Within HSE06 hybrid DFT, O-deficient site (V_O) with added F close to the a-HfO₂/a-SiO₂ interface (within non-crystalline SiO₂, 0.8 Å from interface no. 1) (remark: one site in one model; a nearby site is lower; a lower state of another sort isn't counted; not checked against measurements) is found to have an E_B, positive when bound, relative to interstitial F 4.8 Å deep in amorphous SiO₂, E_F = E_VBM of amorphous HfO₂ of 4.37 eV.